{"compound": "AsIn6P5", "space_group": "C222, orthorhombic", "system": "+1% biaxial strain in the (001) plane", "method": "GGA-PBEsol", "maximum first-shell bond length around indium [Å]": 2.620, "ε_⊥ (normal to the (001) plane) [%]": -1.101}
{"compound": "CsF6GeRb", "space_group": "P3m1, trigonal", "method": "SevenNet-l3i5 (machine-learned potential)", "remark": "without LO-TO splitting", "highest Γ-point phonon frequency [cm-1]": 552}